Task: estimate the DD-RSH-CAM with spin-orbit coupling result for monoclinic C6Te2F12 (P21/c).
Answer: calculated excess of the least direct gap over the band gap by DD-RSH-CAM 0.03 eV

Q: What does LDA give for the (2-1-16) surface of CaHf(BO3)2 (R-3)?
A: The surface energy is 1.0 J/m2.